Computed values

## BCl3 on unpassivated IrO2(110), molecular adsorbate, areal density 0.83 nm⁻²
r2SCAN+rVV10 results
remark: this method missed its lab check; the thin slab distorts; at best metastable, as a reacted form is lower in r2SCAN+rVV10
adsorption energy E_ads (negative = exothermic): -2.37 eV

## clean (-111) face of ZrO2 in the monoclinic phase, Cl atom (in Cl3Si; bonded to Si, and to Zr of the surface; Cl-Si 2.26 Å, Cl-surface Zr 2.66 Å) of the adsorbed product of the step SiCl3* → SiCl2* + Cl* (earlier: Si2Cl6 dissociates at its bond to SiCl3; SiCl3 = trichlorosilyl), adsorbed at an areal density of 0.75/nm²
PBEsol ΔSCF on r2SCAN+rVV10 geometries results
remark: not checked against measurements; the product may have lower forms
Cl 2p3/2 core-level shift (CLS) from the line of Cl bound to Si in gas-phase Si2Cl6: -2.30 eV

## Si–N bond-breaking reaction between HF2⁻ and a cluster mimicking silicon nitride (Si(NH2)2(OH)-NHSiH3) under aqueous conditions, +1 explicit H2O, [etchant] = 1 M, associative route
ωB97M-V/C-PCM//B3LYP-D4 results
remark: this method missed its lab check; the change with temperature is unreliable; probably overstates the barrier, as another protonated group would leave first; with so few waters the barrier may be far off; ωB97M-V's Si-N barriers are far below those from measured etch rates
per-bond log10 TST rate (rate in s⁻¹) for 1 M etchant at T = 80 °C: 1.2

## Mg3CdTe4 (P-43m), As interstitial (As(i)), chemically ordered alloy
r2SCAN+rVV10 results
QTAIM charge of the As atom with the defect in the +1 charge state: -0.18 e
QTAIM charge of the As atom with the defect in the 0 charge state: -0.69 e
QTAIM charge of the As atom with the defect in the -1 charge state: -1.04 e

## the gas-phase abstraction Cu(dmap)2 + OH → Cu(CH3N(CH3)CHCH(CH3)O)(dmap) + H2O, dmap: 1-dimethylamino-2-propoxide
r2SCAN-D4//ωB97X-D3(BJ) results
remark: the same calculation in ωB97M-V missed its lab check on transition metals' reaction enthalpies
heat of reaction ΔH at 298 K: -170.6 kJ/mol

## isolated Na adatom on the clean p(2×2) buckled-dimer Si(100) surface
transition-state theory on r2SCAN+rVV10 results
remark: this method missed its lab check on barriers; probably depends on the cell's size; may depend on the cell and k-mesh
adatom hop rate per path along the second-easiest diffusion direction at 25 °C: 1.3e+07 s⁻¹
adatom hop rate per path along the second-easiest diffusion direction at 100 °C: 1.3e+08 s⁻¹
adatom hop rate per path along the second-easiest diffusion direction at 250 °C: 1.8e+09 s⁻¹
adatom hop rate per path along the second-easiest diffusion direction at 400 °C: 7.6e+09 s⁻¹

## the reaction CH3N(CH3)CH2CH* → CH3N(CH3)CHCH* + H* on Co/Si-terminated CoSi2(110)
rev-vdW-DF2 results
C-H separation at the saddle point for the dissociating bond: 1.49 Å
magnitude of the imaginary frequency at the transition state in the rigid-slab approximation: 751 cm⁻¹
total net Bader charge of the adsorbed species in the TS geometry: -0.96 e
zero-point energy contribution to the forward activation barrier: -0.15 eV

## amorphous mixed oxide of indium, gallium and zinc in the atomic proportions 2:1:3, Zn atom (bonded to 4 O and 1 H; to 4 O without the defect; 1.75 Å from the defect) at interstitial H (charge -1; as H on metal; nearest metals Zn at 1.5 Å, Zn at 1.8 Å, Zn at 1.9 Å, Zn at 2.9 Å and Zn at 3.4 Å)
r2SCAN meta-GGA results
remark: not checked against measurements; a learned potential made the glass; usually not the lowest form at this charge; includes a lasting rearrangement of the glass; without the cell's charged background, about 0.2 eV higher per unit of positive charge; with the core hole its sign may differ
initial-state Zn 1s core-level shift (CLS) from the mean Zn binding energy in the defect-free film: 0.17 eV
Zn 1s binding energy shift in the initial-state approximation, relative to the same atom without the defect: -0.02 eV

## amorphous In-Zn mixed oxide with a molar In-to-Zn ratio of 1:3, Zn atom (bonded to 4 O; 2.93 Å from the defect) at an O vacancy (charge +2; the missing O was bonded to 2 In and 2 Zn; nearest metals Zn at 2.3 Å, Zn at 2.4 Å, In at 2.5 Å, In at 2.6 Å and Zn at 2.9 Å)
LAK on r2SCAN geometries results
remark: such values missed their lab check; a learned potential made the glass; the sign means little, as η is near 1
⁶⁷Zn NMR quadrupolar coupling parameter C_Q: -19.7 MHz

## amorphous mixed oxide of indium, gallium and zinc in the atomic proportions 3:1:2, Ga atom (bonded to 4 O; 3.66 Å from the defect) at an O vacancy holding one H (charge +1; as H on metal; the missing O was bonded to 1 In and 2 Zn; nearest metals Zn at 1.9 Å, Zn at 2.0 Å, In at 2.1 Å, In at 3.3 Å and Ga at 3.4 Å)
r2SCAN meta-GGA results
remark: not checked against measurements; a learned potential made the glass; without the cell's charged background, about 0.2 eV higher per unit of positive charge; with the core hole its sign may differ
initial-state Ga 1s core-level shift (CLS) from the mean Ga binding energy in the defect-free film: 0.48 eV
Ga 1s binding energy shift in the initial-state approximation, relative to the same atom without the defect: 0.07 eV

## bixbyite indium oxide, B incorporated on the O sublattice (B(O)), charge state +5, off-site B (interstitial–vacancy-like), free-carrier scattering neglected, defect concentration 1×10²⁰ cm⁻³
PBEsol (partly with r2SCAN force constants) + T-matrix and Boltzmann transport results
remark: the same calculation in r2SCAN missed its lab check on dopants that give free carriers; the defect's scattering is probably a little low
κL reduction at 300 K: 37 %
increase in thermal resistivity at 300 K: 45 m K/kW

## zinc-blende ZnSe, C incorporated on the Zn sublattice (C(Zn)), zero net charge
r2SCAN meta-GGA results
d_C–Se (4 nearest Se): 2.31 Å
radial force constant kr between C and each of its 4 nearest Se neighbours: 1.4 eV/Å²

## α-quartz germanium dioxide, N-Al pair (N(O)–Al(Ge)), charge +1, spin 1/2, about C1 symmetry, nucleus: Ge with 4 O at 1.72 to 1.88 Å, 2.92 Å from the atom with the most spin
r2SCAN on HSE06 geometries results
CQ(⁷³Ge): -55.3 MHz
net spin within the atom's Voronoi cell: 0.002 electrons

## amorphous In-Zn mixed oxide with a molar In-to-Zn ratio of 1:5, O atom (bonded to 2 In and 2 Zn; 3.08 Å from the defect) at an O vacancy holding one H (charge +1; as H on metal; the missing O was bonded to 2 In and 2 Zn; nearest metals Zn at 2.0 Å, In at 2.2 Å, Zn at 2.3 Å, In at 2.4 Å and In at 2.8 Å)
HSE06 on r2SCAN geometries results
remark: such values missed their lab check; a learned potential made the glass
oxygen-17 quadrupolar coupling C_Q: 3.18 MHz

## Si dangling bond with three C back-bonds where N replaces the Si, near a SiO2/4H-SiC(11-20) interface, Δz = 0.8 Å into 4H-SiC from interface 2
r2SCAN meta-GGA results
remark: one site in one model; the same calculation in HSE06 missed its lab check
thermodynamic transition level ε(+1/0) relative to the 4H-SiC valence band maximum: 0.67 eV

## zinc-blende GeSi, W incorporated on the Ge sublattice (W(Ge)), ordered model, q = -2, without phonon-carrier scattering
HSE06 (partly with r2SCAN force constants) + T-matrix and Boltzmann transport results
remark: the same calculation in r2SCAN missed its lab check on dopants that give free carriers; from a small supercell, whose images affect the defect strongly; the real, disordered material conducts heat much less well
defect concentration for a 10% reduction in lattice thermal conductivity at 300 K: 1.8e+18 per cm³
defect concentration for a 50% reduction in lattice thermal conductivity at 300 K: 3.4e+19 per cm³

## AlH3(N(CH3)3) adsorbed on Al/Ni-terminated NiAl(110) precovered with 3.7 (Cp) per nm², supercell area of 1.64 nm²
optB88-vdW//rev-vdW-DF2 results
remark: the same calculation in rev-vdW-DF2 missed its lab check on clean surfaces; the layer rearranges into a higher form than its reference, and a lower one may exist
E_ads (negative if bound): -1.24 eV

## gaseous iPr-amd, name: the neutral radical of the N,N'-diisopropylacetamidinato ligand
G0W0@ωB97X-D3(BJ)//ωB97X-D3(BJ) results
remark: not checked against measurements
ionisation energy of occupied level 19, counted from the highest, degenerate levels grouped: 17.4 eV
ionisation energy of occupied level 20, counted from the highest, degenerate levels grouped: 19.1 eV
ionisation energy of occupied level 21, counted from the highest, degenerate levels grouped: 19.9 eV
ionisation energy of occupied level 22, counted from the highest, degenerate levels grouped: 22.4 eV
ionisation energy of occupied level 23, counted from the highest, degenerate levels grouped: 23.1 eV
ionisation energy of occupied level 24, counted from the highest, degenerate levels grouped: 23.7 eV

## bare cubic TaN(100), distorted, surface Ta atom (bonded to 5 N and H; 0.7 Å below the adsorbate-free surface's top heavy atom) beside intact adsorbed Sn(NMe2)4, coverage 0.65 per nm²
r2SCAN ΔSCF on r2SCAN+rVV10 geometries results
remark: its lab check passed, but had no case like this; the thin slab distorts; the surface is metastable, as it has a lower form; the slab is probably too thin, so it may be 0.4 eV off; its calibration, in a metal, may not carry over; at best metastable, as a reacted form is lower
Ta 4f7/2 core-level binding energy (CLBE, Fermi-level reference, aligned to one measured peak): 23.79 eV

## organosilicate glass (SiCOH) with CH3/Si = 1/3 (Si30C10O55H30 model), reaction Si-CH3 + HBr → Si-Br + CH4 of one molecule with one Si-CH3 bond, one bond chosen for a low TS, 1.84 Å long, coordination 3 O + 1 C at the attacked Si and 3 H + 1 Si at the leaving C, angles to the bond at that C 111°, 111°, 111°
transition-state theory on r2SCAN+rVV10 results
remark: not checked against measurements; the glass is a bond-switching model; no tunnelling or back reaction
log10 of the attempt frequency in s⁻¹ at 25 °C, including the zero-point energy factor: 12.1
log10 rate coefficient (s⁻¹, molecule already at the bond, 400 °C): -0.3
reaction rate per bond at 400 °C in equilibrium with a gas reservoir at 1 bar (log10 of the value in s⁻¹): -4.9
log10 of the attempt frequency in s⁻¹ at 400 °C, including the zero-point energy factor: 12.5
log10 rate coefficient (s⁻¹, molecule already at the bond, 900 °C): 5.2
reaction rate per bond at 900 °C in equilibrium with a gas reservoir at 1 bar (log10 of the value in s⁻¹): -0.3

## amorphous In-Ga-Zn oxide (In:Ga:Zn = 3:1:1), metal with the most spin at an O vacancy holding one H (charge 0; with one electron trapped on metals)
LAK on r2SCAN geometries results
remark: not checked against measurements; a learned potential made the glass; the isotropic part lacks core polarization; such forms are almost never the stable ones; most sites may ionize in a larger cell; some sites have a separate and much higher structure than the next lower charge's
isotropic ¹¹⁵In hyperfine coupling, mean over 8 sites where that is In: 3772 MHz
minimum ¹¹⁵In a_iso across the 8 sites where that metal is indium: 2283 MHz
A_iso(¹¹⁵In) (max. of 8 sites where that metal is In): 4924 MHz
1σ scatter of the ¹¹⁵In Fermi contact term A_iso across 8 sites where that is In: 1190 MHz

## sublimation 1/3 Cu3(C5BrF6N2)3(s) → CuBrC5F6N2(g) (C5BrF6N2 has SMILES FC(F)(F)c1n[n-]c(C(F)(F)F)c1Br), molecular crystal, SG P21/c, 8 f.u./primitive cell, disordered structure treated as ordered
rev-vdW-DF2 results
remark: this method missed its lab check on differences between like compounds; this functional's sublimation energies depend on the pseudopotentials
E_sub (no ZPE or thermal corrections): 300.8 kJ/mol
latent heat of sublimation at 298 K, estimated by subtracting 2RT from the static energy: 295.8 kJ/mol

## gaseous V(NHMe)4, name: tetrakis(methylamido)vanadium
ωB97X-D3(BJ) results
zero-point energy: 5.895 eV

## a regular Si-Si bond near the interface of SiO2 on Si(001) (model 2), 1.9 Å into the Si from interface 1, total charge 0, reaction: Si-Si + HF → Si-F + H-Si
r2SCAN meta-GGA results
remark: one path at one site in one model; an end point may not be fully relaxed; the reactants have a lower arrangement; only H's modes are counted; not checked against measurements
ZPE(TS) − ZPE(initial state), H isotope: -0.148 eV
forward-barrier shift from zero-point motion with deuterium: -0.105 eV
zero-point correction to the reverse barrier with hydrogen: -0.084 eV
ZPE correction to the reverse activation energy (D): -0.060 eV
zero-point vibrational energy (ZPVE) correction to the energy of reaction, with H: -0.063 eV
zero-point energy contribution to ΔE of reaction, with deuterium: -0.045 eV